| Crystal | Space group | System | Method | Remark | Result |
|---|---|---|---|---|---|
| substitutional Si atom occupying the Hf site at the (011) wall between head-to-tail 90° domains in polar orthorhombic HfO2 (Pca21) | - | domains related by the b/c axis swap (a,c,b), defect charge 0, position (0, 0, 0) in the non-polar parent unit cell, 74 Å² of wall per defect, wall motion without O leaving its cation tetrahedron | HSE06 on r²SCAN+rVV10 geometries | not checked against measurements; the wall slides freely from some places; only estimated from the clean wall's barrier | highest overall climb for the wall to pass the defect (easier direction) 0.651 eV; highest overall climb for the wall to pass the defect (harder direction) 0.654 eV |
| wz-AlN with La on 16.7% of all cation sites, added plane by plane to adjacent (0001) layers | - | single-domain configuration, supercell of Al40La8N48, σij = 0 for all components | DFT (LDA) | not checked against measurements | piezoelectric constant e33 1.62 C/m²; piezoelectric constant e31 -0.53 C/m²; piezoelectric constant e15 -0.72 C/m²; piezoelectric constant e31,f of a clamped film -1.17 C/m² |
| Si–Si bond scission by OH⁻ in water for the silicon model cluster Si(SiH3)2F–SiH3 | - | 3 added explicit waters, c(etchant) = 1 mol/L, associative path instead of the lowest path located | DLPNO-CCSD(T)/CBS//B3LYP-D4 plus ωB97M-V/SMD solvation | this method missed its lab check | Gibbs energy barrier at 25 °C (largest rise from the reactants or any minimum reached first) 26.9 kJ/mol |
| amorphous mixed oxide of indium, gallium and zinc in the atomic proportions 4:2:3 | - | O atom (bonded to 1 In, 1 Ga and 1 Zn; 3.67 Å from the defect) at interstitial H (charge -1; as a hydroxyl; nearest metals Zn at 2.6 Å, In at 2.6 Å, In at 2.7 Å, Ga at 2.8 Å and Ga at 3.1 Å) | DFT (r2SCAN) | such values missed their lab check; a learned potential made the glass; it may ionize in a larger cell; metals trap two of the electrons, and in HSE06 such forms are almost never as stable as charge +1 | quadrupole coupling C_Q of ¹⁷O 5.50 MHz; field-gradient asymmetry η 0.28 |
| Si–N bond cleavage by aqueous OH⁻ in the silicon nitride cluster model SiH(OH)2-NHSiH3 | - | 1 M etchant, 3 more waters treated explicitly, associative channel | ωB97M-V/SMD//B3LYP-D4 | this method missed its lab check | electronic energy of the product complex relative to the separated reactants -108.6 kJ/mol |
| gas-phase dissociation CH2C≡CH → CH2C + CH | - | parent molecule: propargyl radical | CCSD(T)//ωB97X-D3(BJ) | not checked against measurements | bond dissociation energy at 0 K 6.63 eV |
| Σ51 (117)[1-10] symmetric tilt grain boundary in CsCl-type NiAl | - | - | r²SCAN + Landauer transport | this method missed its lab check on pure metals' clean boundaries | specific resistance 0.492 fΩ m²; mean electron reflection probability 32.7 %; Landauer conductance per area 0.6644 ×10¹⁵ S/m² |
| diamond cubic Si | Fd-3m | substitutional niobium (NbSi), Nb relaxes away from the ideal site, net defect charge +1, phonon scattering by carriers not included | HSE06 (partly with r²SCAN force constants) + T-matrix and Boltzmann transport | the same calculation in r2SCAN missed its lab check on dopants that give free carriers; from a small supercell, whose images affect the defect strongly | threshold defect concentration (lowering the lattice thermal conductivity at 300 K by 10%) 2.8e+18 cm⁻³; threshold defect concentration (lowering the lattice thermal conductivity at 300 K by 50%) 5.2e+19 cm⁻³ |
| the reaction 3 MoO2I2(g) + SiH(CH3)3(g) → Mo(s) + 2 MoOI3(g) + SiO(g) + 3 CO(g) + 5 H2(g) | - | - | CCSD(T) with measured sublimation enthalpies | - | reaction enthalpy at 298 K 6.11 eV |
| polar orthorhombic (Pca21) Hf0.75Zr0.25O2 with La on 12.5% of the cation sites and compensating vacancies on 3.12% of the O sites | - | stress-free, one quasi-random Hf21Zr7La4O62 cell, single domain, axis 1 the long one and 3 along the polarization as counted from fluorite | r²SCAN+rVV10 | not checked against measurements; uncertain, as one strain is very soft | piezoelectric constant d31 -4.9 pm/V; piezoelectric constant d32 -4.1 pm/V; piezoelectric constant d15 2.5 pm/V; piezoelectric constant d24 8.3 pm/V |
| β-Si3N4(0001) with 6.0 NH2 and 6.0 NH per nm² | - | reaction N-Ta(NMe2)4* + NH3 → N-Ta(NH2)(NMe2)3* + HNMe2 (co-reactant's ligand exchange; following N-H* + Ta(NMe2)5 → N-Ta(NMe2)4* + HNMe2; the grafted Ta is bonded to one NH of the surface), 1.50 nm² cell | r²SCAN+rVV10 | - | length of the new Ta-N bond in the product 2.02 Å |
| the reaction CH3C(C)C(CH2)(CH3)O* + O* → CH3C(C)C(CH)(CH3)O* + OH* on Ru(0001) | - | - | optB88-vdW//rev-vdW-DF2 | the same calculation in rev-vdW-DF2 missed its lab check | activation barrier from the separately adsorbed reactants 1.67 eV |
| amorphous InGaZnO4 of low density (4.75 g/cm³) | - | In atom (with a share of the trapped electrons; neighbours O at 2.11, 2.11 and 2.17 Å; nearest metal Ga at 2.68 Å; 1.59 Å from the defect) at an O vacancy (charge 0; the missing O was bonded to 1 In and 2 Ga; nearest metals In at 1.6 Å, Ga at 1.6 Å, Ga at 2.5 Å, Ga at 3.3 Å and Ga at 3.6 Å) | LAK ΔSCF on r²SCAN geometries | not checked against measurements; a learned potential made the glass; includes a lasting rearrangement of the glass | core-level In 3d binding-energy shift (relative to its element's mean in the defect-free film) -0.47 eV |
| clean Si-Co-Si trilayer-terminated CoSi2(111) | - | W atom (bonded to 6 C, and to Si of the surface) of intact adsorbed W(CO)6, surface coverage 0.91 nm⁻² | r²SCAN+rVV10 | partly dissociated, with a bond stretched by over 18%; at best metastable, as a reacted form is lower | shortest bond length W-C 2.00 Å; longest bond length W-C 2.52 Å; bond length W-Si (to the surface) 2.60 Å; height above the adsorbate-free surface's top heavy atom 2.2 Å |
| Ta vacancy in amorphous Ta39Al14N47 | - | sample mean, one value per site | PBEsol on r²SCAN geometries | not checked against measurements; a learned potential made the glass; sites were chosen for an easy hop of the host's atom | formation energy (against bulk Ta) 2.95 eV |
| magnesium- and tantalum-doped TiO2 anatase (1 Mg and 2 Ta in place of titanium in 8 formula units) | - | lowest-energy configuration found, zero stress, space group Cm, ideal anatase axes with a ≤ b | DFT (LDA) | the same calculation in PBEsol on the r2SCAN+rVV10 structure missed its lab check | optical permittivity along a 6.00; optical permittivity along b 5.98; optical permittivity along c 5.43 |
| MeCHO adsorbed on TiN(111), with a full layer of O in the places of the next N, and H on one O in three | - | molecularly adsorbed at 1.08 per nm² | vdW-DF2 | not checked against measurements; an idealized termination | adsorption energy (negative if bound) -0.54 eV |
| α-cristobalite SiO2(101) with 4.9 single silanols per nm² | - | reaction O-Mo(NtBu)2(NMe2)* + H → O-Mo(NtBu)2(NMeCH2)* + H2 (hydrogen abstraction by a radical; following O-H* + Mo(NtBu)2(NMe2)2 → O-Mo(NtBu)2(NMe2)* + HNMe2; the grafted Mo is bonded to one O of the surface), 1.63 nm² cell | r²SCAN+rVV10 | not checked against measurements | adsorption energy before reaction (negative if bound) -0.06 eV; reaction energy (from the separated reactants to the separated products) -0.82 eV; reaction energy (from the separated reactants to the adsorbed products, before desorption) -0.87 eV; desorption energy of the gaseous product 0.05 eV |
| *CH3N(CH2)CH2 → *CH3N(CH)CH2 + *H over Ni(111) | - | - | harmonic transition-state theory on RPBE//rev-vdW-DF2 | - | log10 of the forward rate constant in s⁻¹ (200 °C) 8.1; log10 of the forward rate constant in s⁻¹ (300 °C) 9.0; log10 of the forward rate constant in s⁻¹ (400 °C) 9.7; log10 of the backward rate constant in s⁻¹ (300 °C, per site at unit coverages) 7.5 |
| α-Al2O3 | R-3c | F on O's site, charge +1, no free-carrier scattering, 1e20 defects/cm³ | PBEsol (partly with r²SCAN force constants) + T-matrix and Boltzmann transport | the same calculation in r2SCAN missed its lab check on dopants that give free carriers | mean phonon-defect scattering rate from the mass change alone (2 THz) 0.00096 ns⁻¹; mean phonon-defect scattering rate from the mass change alone (3 THz) 0.0050 ns⁻¹; mean phonon-defect scattering rate from the mass change alone (4 THz) 0.016 ns⁻¹; mean phonon-defect scattering rate from the mass change alone (6 THz) 0.099 ns⁻¹; mean phonon-defect scattering rate from the mass change alone (8 THz) 0.25 ns⁻¹; mean phonon-defect scattering rate from the mass change alone (12 THz) 4.7 ns⁻¹ |
| 4H-SiC | - | gallium-for-silicon substitution (GaSi), 4H polytype, -1 charge state at the silicon h site | DFT (r2SCAN) | - | displacement of Ga from the lattice site 0.00 Å |
| acid dissociation [TaF(OH)4(H2O)] ⇌ [TaF(OH)5]⁻ + H⁺ in water | - | - | ωB97M-V/SMD//B3LYP-D4 with 12 explicit outer waters plus a DLPNO-CCSD(T) correction found without them | the same calculation in ωB97M-V/SMD missed its lab check; the method's mean absolute error on like measurements is 1.9 log units | pKa at 25 °C 7.1 |
| P in place of one Cu atom in the top plane of the Cu(110) surface | - | - | r²SCAN+rVV10 on rescaled rev-vdW-DF2 geometries | the same calculation in rev-vdW-DF2 missed its lab check on pure metals | substitution energy (P taken from gaseous PH3 minus 3/2 H2, Cu returned to solid Cu) -1.29 eV; segregation energy (from the like site 3.7 Å deep, negative if this site is favored) -1.29 eV |
| *SiCl3 → *SiCl2 + *Cl over Ir(111) | - | - | optB88-vdW//rev-vdW-DF2 | the same calculation in rev-vdW-DF2 missed its lab check | activation barrier from the adsorbed reactant 0.44 eV |
| beta-Ga2O3 | C2/m | P on O's site, threefold (two tetrahedral Ga neighbors) O site, charge -1, P relaxed off the site, no free-carrier scattering, 1e20 defects/cm³, averaged over directions | PBEsol (partly with r²SCAN force constants) + T-matrix and Boltzmann transport | the same calculation in r2SCAN missed its lab check on dopants that give free carriers; the defect's scattering is probably a little low | lattice thermal conductivity at 200 K 19.6 W/(m K); lattice thermal conductivity at 400 K 10.1 W/(m K); lattice thermal conductivity at 600 K 6.94 W/(m K) |
| S substituting for Si at the metastable form of the coincidence interface of Si-terminated NiSi2(111) with N-terminated TiN(111) | - | substituting for Si 2.1 Å from the interface plane, one solute atom per 0.88 nm², matched at 7:12 surface cells, rotated by 10.9°, TiN strained by -2.8% and -2.8% | DFT (r2SCAN) | not checked against measurements; an idealized interface, with no sites tried inside the TiN; the clean interface may be only metastable | segregation energy from a substitutional site in bulk NiSi2 (negative if bound) -0.76 eV |
| Si–Si bond scission by HF2⁻ in water for the silicon model cluster Si(SiH3)2(OH)–SiH3 | - | 1 M etchant, 6 more waters treated explicitly, associative channel | LC-ωPBE-D3(BJ)/SMD//B3LYP-D4 | this method missed its lab check | Gibbs energy of the reactant complex relative to the separated reactants (25 °C) 19.8 kJ/mol; Gibbs energy of the first transition state relative to the separated reactants (Si-F forms, 25 °C) 66.4 kJ/mol; Gibbs energy of the intermediate relative to the separated reactants (adduct, 25 °C) 57.2 kJ/mol; Gibbs energy of the second transition state relative to the separated reactants (Si-Si breaks and H transfer, 25 °C) 101.4 kJ/mol; Gibbs energy of the product complex relative to the separated reactants (25 °C) -70.7 kJ/mol |
| TaSi2 (tantalum silicide) | P6222 | silver-for-tantalum substitution (AgTa), chemical-potential range limited by precipitation of the pure elements or by vacancies forming spontaneously, without other compounds as competing phases | RPBE on r²SCAN geometries | not checked against measurements | solution energy (Ta-rich, Ag from bulk Ag) 3.74 eV; solution energy (Si-rich, Ag from bulk Ag) 2.41 eV |
| decomposition of chemisorbed or physisorbed AlCl2I to surface-bound AlClI and Cl on Al/Sc-terminated Al3Sc(111) | - | - | harmonic transition-state theory on r²SCAN+rVV10//rev-vdW-DF2 | the same calculation in rev-vdW-DF2 missed its lab check on barriers | log10 of the forward rate constant in s⁻¹ (200 °C) 8.8; log10 of the forward rate constant in s⁻¹ (300 °C) 9.5; log10 of the forward rate constant in s⁻¹ (400 °C) 10.0; log10 of the backward rate constant in s⁻¹ (300 °C, per site at unit coverages) 9.5; log10 of the reaction probability per collision from the gas (300 °C) 0.0 |
| monoclinic HfO2 | P21/c | copper-for-hafnium substitution (CuHf), charge -2, spin 1/2, about C1 symmetry, nucleus: O with 1 Cu at 1.91 Å and 2 Hf at 1.99 to 2.09 Å, 1.91 Å from the atom with the most spin | hybrid DFT (HSE06) | - | net p spin on the atom (in its PAW sphere) 0.047 electrons |
| wurtzite AlN with Mg on 25% of the cation sites and Ta on 12.5% of the cation sites | - | (0001) film at +3% biaxial strain, one quasi-random Al30Mg12Ta6N48 cell, uniform polarization reversal through the layered hexagonal structure | HSE06 on r²SCAN+rVV10 geometries | not checked against measurements | switching barrier 55.1 meV per formula unit |
| gas-phase reaction SiH3(NHEt) → SiH3 + NHEt | - | - | CCSD(T)//PBE0-D3(BJ) | not checked against measurements | bond dissociation enthalpy at 298 K 399.3 kJ/mol |